DFT results

| formula | case | method | remark | Bader charge of Ru (ground state) [e] | Bader charge of Ru (with the core hole, counting its charge) [e] |
|---|---|---|---|---|---|
| H/Ru(0001) (1 ML, fcc hollow) | surface Ru atom (bonded to 9 Ru, and to F of the adsorbate; level with the adsorbate-free surface's top heavy atom) beside reacted ClF3 (split into ClF2 (on Ru) and F (on Ru)), adsorbate coverage of 0.99 per nm² | r²SCAN on r²SCAN+rVV10 geometries | other products may be lower | 0.35 | 0.02 |